r2SCAN+rVV10 gives the reaction Hf(NMe2)4 → C8H23HfN4* + H* (by C-H scission; Hf(NMe2)4 = tetrakis(dimethylamido)hafnium) at a full inhibitor layer of trichloro(propyl)silane (bound by Si(nPr)Cl3 → SiC3H7* + 3 Cl*; 1.3 per nm²) on bare W(110) (1.48 nm² cell) (remark: the inhibitors move aside, over an unknown barrier) a partial charge of the reacting W atom at the transition state from Bader analysis of 0.25 e, a partial charge of the reacting C atom at the transition state from Bader analysis of 0.26 e and a partial charge of the reacting H atom at the transition state from Bader analysis of -0.25 e.